DFT results

| compound | symmetry | case | method | remark | result |
|---|---|---|---|---|---|
| HfTi4MoN6 | C2/m | neutral O interstitial, 36-atom cell, from the pure elements | r2SCAN+D3(BJ) | doubtful: it includes the strain energy of another functional's geometry | ΔE$_f$ 0.54 eV |
| WMo$_2$CrN$_4$ | P3m1 | C dopant on a N site (site 5 of 8), doped with 4.17% carbon | DFT (r2SCAN) | doubtful: the average over energy may be far from the value at the Fermi level itself, and can even change the other way | near-Fermi-level density of states (DOS, window half-width ≈ 0.4 eV) 0.443 states/eV per atom |
| CsThS$_2$F (010) surface | P2$_1$/m | thickness t = 10.4 Å | SOGGA | - | conduction band minimum below the vacuum level 2.32 eV |
| Fe3B2 | P4/mbm | (101) surface, 3.8 Å film | DFT (PBEsol) | - | WF 4.57 eV |
| B20 PtAl | - | Cr dopant on an Al site, on 1 of 16 sublattice sites | PBEsol+DMFT | - | largest lasting magnetic moment of any d shell in the paramagnetic regime 3.737 Bohr magnetons; maximum instantaneous local moment of a d shell 3.925 Bohr magnetons |
| Pd3Au | I4/mmm | (100) surface, 9.8 Å film | DFT (LDA) | - | WF 5.64 eV |
| MgLa$_2$SnO$_6$ (11$\bar{2}$0) surface | R$\bar{3}$ | thickness t = 8.5 Å | hybrid DFT (HSE06) | - | computed band gap E$_g$ 4.30 eV |
| Ga3AlAs4 | P3m1 | (11-20) surface, 6.0 Å film | DFT (r2SCAN) | - | conduction band minimum below the vacuum level 4.44 eV |
| Sc$_4$Zr$_5$ (100) surface | I4/mmm | thickness t = 9.5 Å | DFT (r2SCAN) | - | surface energy 1.64 J m-2 |
| YPdAs2 | P4/nmm | (100) surface, 12.0 Å film | HSE12s | - | WF 4.14 eV |
| rutile GeO2 | P42/mnm | Mg substituting for Ge, 1 in 8 | r2SCAN+D3(BJ) | doubtful: the moment doesn't fit the electron count, so bands are partly filled on this k-mesh | total spin moment m$_s$ of the cell 1.658 Bohr magnetons; maximum site-projected spin moment 0.202 Bohr magnetons |
| Ta$_2$SnO$_6$ (110) surface | C2/m | thickness t = 3.5 Å | DFT (PBEsol) | doubtful: the cell's symmetry or starting geometry may have kept it from a lower structure | conduction band minimum below the vacuum level 3.91 eV |
| Y$_3$Pd (100) surface | Pnma | thickness t = 7.0 Å | DFT (LDA) | doubtful: it includes the strain energy of another functional's geometry | surface energy 1.52 J m-2 |
| ZrCo2As2 | P4/nmm | (100) surface, 7.9 Å film | MS0 | - | net magnetization 0.30 μ_B/atom |
| Sc$_2$TaNbGe$_2$ | - | (001)-oriented slab, roughly 15 Å in thickness, outermost Sc sites occupied by Ti | DFT (r2SCAN) | - | computed band gap E$_g$ 0.00 eV |
| Sc$_6$PAs$_5$ (010) surface | C2/m | thickness t = 11.4 Å | HISS | - | computed band gap E$_g$ 0.00 eV |